{"compound": "C14H10Cl4Fe2N8", "space_group": "P21/c", "method": "r²SCAN+rVV10", "atomic volume [Å3/atom]": 11.2}
{"compound": "O8RbS2Y", "space_group": "P2/c", "method": "r2SCAN", "4p-projected electron count per Rb site in the occupied bands": 6.0, "mean energy of the filled rubidium 4p states measured from the valence band edge [eV]": -7.76, "4d-projected electron count per Y site in the occupied bands": 1.1, "mean energy of the filled yttrium 4d states measured from the valence band edge [eV]": -3.82, "3p-projected electron count per S site in the occupied bands": 1.2, "mean energy of the filled sulfur 3p states measured from the valence band edge [eV]": -5.93}